Calculated properties

Formula  System  Functional  r(Si-Cl) at the TS, bond formed [angstrom]  r(Si-H) at the TS, bond formed [angstrom]  Chlorine-hydrogen distance in the transition-state geometry, for the bond that breaks [angstrom]  Si···Si separation in the transition state, a bond that is broken [angstrom]  Lower bound for the TS imaginary mode (magnitude) [cm^-1]
Si(100)-(2×1) with mixed OH/H termination, one OH and one H on every dimer, all OH on a common side of the row  etch step (*Si)2(*SiH)Si(OH) + HCl(g) → (*Si)2SiCl(OH) + *SiH2 (HCl breaking the Si-Si dimer bond), 1.18 nm^2 surface supercell  r2SCAN+rVV10  3.17  1.78  1.79  2.77  680